crystal; space group; case; method; density of states within about 0.4 eV of the Fermi energy [states/eV per atom]
Zr2CoSi; Pmc21; neutral Zr vacancy (next to 4 Co and 3 Si), 32-atom cell; DFT (r2SCAN); 0.850